DFT results

CuTe in Cmcm by r²SCAN+rVV10 → density ρ 6.72 g/cm³, atomisation energy per atom 3.37 eV atom⁻¹, density of states at the Fermi energy 0.366 per eV per atom [experiment: CuTe (Pmmn): cohesive energy = 578 kJ/mol (heats of formation); CuTe (vulcanite, Pmmn): density = 7.1 g/cm³ (calculated from unit cell, X-ray)]
Br2Zr in R3m by r²SCAN (remark: or more) → largest principal effective mass of holes 50 m₀
Li2LaPd2 in I4/mmm by r²SCAN → phonon-limited resistivity at room temperature along the most conductive direction (r2SCAN) 15.72 uOhm cm, r2SCAN electrical resistivity anisotropy ratio (max/min) 1.03, electrical resistivity due to phonon scattering at 77 K, calculated with Ziman's formula and the r2SCAN functional 3.29 uOhm cm, temperature coefficient of the phonon-limited resistivity at room temperature in r2SCAN 0.352 % per K, electron momentum relaxation time at room temperature (Drude model) 15.4 fs, r2SCAN plasma frequency 4.44 eV
N2YZr in R-3m by r²SCAN → density ρ 6.57 g/cm³, energy above the convex hull of competing phases -11 meV per atom, atomisation energy per atom 6.82 eV atom⁻¹, density of states at the Fermi energy 0.23 per eV per atom
IInTe in Cmc2_1 by HSE06+D3 → theoretical VBM–CBM gap 2.19 eV
antiperovskite Mg3AsN in Pm-3m by r²SCAN, of the electrons alone, at long wavelengths → refr. index 2.937, birefringence Δn 0.000
BiO3Rb2Tl in R3m by r²SCAN → density ρ 6.05 g/cm³, energy above the convex hull of competing phases 5 meV per atom, atomisation energy per atom 3.35 eV atom⁻¹
Cl2HgLi2S in Cmc2_1 by G0W0 with spin-orbit coupling → theoretical VBM–CBM gap 5.75 eV
CuTe3ThTl in Cmcm, gap: HSE06, wavelength: 589, thickness: 500 by r²SCAN+rVV10 with independent particles and HSE06's gap → polarization anisotropy of the absorption onset 0.20 eV, absorption coefficient at 589 nm 2.08 per μm, theoretical maximum solar cell efficiency for a film 500 nm thick 20.9 %, ε∞ (IPA) 9.73
LiPt3Zn2H in P4/mmm by r²SCAN → electrical resistivity of a square nanowire 8 nm wide at room temperature (r2SCAN) 12.2 uOhm cm
In5Sr9 in P4/mmm by GGA-PBEsol → formation energy -0.34 eV atom⁻¹
WCI2 in Imm2 by r²SCAN+rVV10 → volume 26.1 Å3/atom
Ga3Ti in I4/mmm by phonons alone in r²SCAN, at 300 K → electron λ_mfp (300 K, r2SCAN) 14.8 nm
Na3AlBi2 in Ibam by r²SCAN+rVV10 → formation energy -0.37 eV atom⁻¹
NaO2Sb in C2/c by r²SCAN → largest principal effective mass of holes 3.13 m₀, splitting between the top two valence bands at the VBM 1.05 eV, minimum CB to CB+1 separation ΔE_min around the CBM 1.59 eV, smallest energy separation to the next band among states near the valence band maximum 0.71 eV, larger of the average electron and hole effective masses 1.30 m₀
CaNa5SbSn in P-6m2 by r²SCAN+rVV10 → theoretical Kane parameter Ep for the transition across the lowest direct bandgap 3.03 eV, theoretical absorption onset offset E_onset − Eg 0.18 eV